Calculated properties

RPBE//r²SCAN+rVV10 gives the etch step (*O)2Si(OH)2 + H2O(g) → (*O)Si(OH)3 + *OH (H2O breaking the Si-O back bond, with a neighbouring group of the surface as the proton's relay; once the site has reacted with 1 H2O) on amorphous SiO2 surface with 1.4 free OH/nm² (initial coordination shell of the reacting Si: 4 O at 1.61, 1.63, 1.63 and 1.64 Å, scissile bond 1.63 Å, supercell area 1.45 nm²) (remark: not checked against measurements; one patch of a glass that a learned potential made; one site of one small amorphous model; other bonds change too; the surface is metastable, as it has a lower form) an energy of the product state with respect to the non-interacting reactants of 1.10 eV.